Calculated properties

(11-20)-oriented Au$_3$Cu surface in R-3m, rhombohedral, slab thickness = 4.3 Å / r2SCAN / calculated VBM–CBM gap 0.00 eV [experiment: bulk Au3Cu (ordered L1_2, Pm-3m): band gap 0 eV (metallic, no gap)]
Sr2CaBN3 in P4/mmm / GW (G0W0@r²SCAN) / calculated VBM–CBM gap 1.77 eV
TiAuAl, (11-20) film, about 11 Å thick, with In for the outermost Al / HISS / calculated VBM–CBM gap 0.00 eV
HfZrS$_2$Se$_2$ in P2$_1$/m, monoclinic, nanosheet, layer number N = 1 / LDA / calculated VBM–CBM gap 0.56 eV
PtSe$_2$ (platinum diselenide) in R-3m, rhombohedral / r2SCAN / calculated VBM–CBM gap 0.20 eV [experiment: PtSe2 (1T, P-3m1): band gap 0.62 eV (film, bilayer, scanning tunneling spectroscopy)]
(110)-oriented V$_5$Cr$_4$ surface in I4/mmm, tetragonal, slab thickness = 6.1 Å / HSEsol / calculated VBM–CBM gap 0.00 eV
(110)-oriented Ca$_2$Hf$_3$O$_8$ surface in C2/m, monoclinic, slab thickness = 16.4 Å / LDA / calculated VBM–CBM gap 3.74 eV
Rh$_2$Ag$_3$AuZn$_6$ in I4mm, tetragonal / HSE03 / calculated VBM–CBM gap 0.00 eV
Hf$_2$CuGe$_2$ in C2/m, monoclinic / SG4 / calculated VBM–CBM gap 0.00 eV
(10-10)-oriented LuCuAl surface in P-62m, hexagonal, slab thickness = 18.1 Å / BEEF-vdW / calculated VBM–CBM gap 0.00 eV
VSe$_2$ (vanadium diselenide) in Cmce, orthorhombic / r²SCAN+D3(BJ) / calculated VBM–CBM gap 0.20 eV
Mg$_2$Rh, (110) thin film, around 11 Å in thickness / LDA / calculated VBM–CBM gap 0.00 eV
La$_2$YSbP in Pmc2$_1$, orthorhombic / PBEsol / calculated VBM–CBM gap 0.00 eV
GeCr2VSe4S2 in P1 / HSE06 / calculated VBM–CBM gap 0.00 eV
Pt$_4$Cu$_2$InGa in I4/mmm, tetragonal / HSE06 / calculated VBM–CBM gap 0.00 eV
(100)-oriented PtAu$_3$In$_2$ surface in C2/m, monoclinic, slab thickness = 19.0 Å / HISS / calculated VBM–CBM gap 0.00 eV
(001)-oriented BaSrGe$_3$ surface in Cmcm, orthorhombic, slab thickness = 4.2 Å / HSE06 / calculated VBM–CBM gap 0.00 eV
(100)-oriented Co$_2$NiAl$_5$ surface in I4mm, tetragonal, slab thickness = 9.9 Å / HSE12 / calculated VBM–CBM gap 0.00 eV
(110)-oriented Ni$_3$Bi$_2$Te$_2$ surface in C2/m, monoclinic, slab thickness = 11.3 Å / HISS / calculated VBM–CBM gap 0.00 eV
(100)-oriented Pd$_3$Au$_8$ surface in C2/m, monoclinic, slab thickness = 8.6 Å / HSE06 / calculated VBM–CBM gap 0.00 eV
RuCo3 in P-3m1, (10-10) surface, 6.7 Å film / PBEsol / calculated VBM–CBM gap 0.00 eV
Ti2MoSb in P4/mmm, (110) surface, 7.2 Å film / HISS / calculated VBM–CBM gap 0.00 eV
RhCo8 in I4/mmm / PBEsol+DMFT / calculated VBM–CBM gap 0.00 eV
BaMg$_2$Ag$_2$Ga$_2$ in R-3m, rhombohedral / HSE06 / calculated VBM–CBM gap 0.00 eV
(110)-oriented Fe$_5$Co$_4$Ni surface in P4/m, tetragonal, slab thickness = 8.8 Å / PBEsol / calculated VBM–CBM gap 0.00 eV
(110)-oriented Heusler Ni$_2$CuSb surface, slab thickness = 10.4 Å / MS-B86bl / calculated VBM–CBM gap 0.00 eV
AgCoF$_4$ in Cmmm, orthorhombic / TASK (remark: not the ground state) / calculated VBM–CBM gap 0.82 eV
Lu3NiAl3Ge2 in P-62m / r2SCAN / calculated VBM–CBM gap 0.00 eV
Cu2 Dy1 Si2 in I4/mmm / HISS / calculated VBM–CBM gap 0.00 eV
Ni6SnTe2 in I4mm, (100) surface, 5.6 Å film / HSE06 / calculated VBM–CBM gap 0.00 eV
(001)-oriented CrRh$_2$Te$_4$ surface in C2/m, monoclinic, slab thickness = 5.9 Å / PBEsol+DMFT / calculated VBM–CBM gap 0.00 eV
(100)-oriented AgPSe surface in Pnma, orthorhombic, slab thickness = 12.3 Å / HISS+SOC (remark: doubtful) / calculated VBM–CBM gap 0.31 eV